DFT results

[rev-vdW-DF2] reaction ScCp2Cl* + H* → ScCp2* + HCl* on Al/Sc-terminated Al3Sc(111) precovered with 10.3 H per nm², simulation cell of 2.03 nm² in the surface plane (remark: the saddle has no imaginary mode on a rigid slab): stretched Sc-Cl bond length in the TS geometry (bond breaking) = 3.02 Å, TS Cl···H distance (bond formation) = 1.38 Å, net Bader charge of the adsorbate at the transition state = 0.35 e, ΔE_ZPE‡ for the forward reaction = -0.02 eV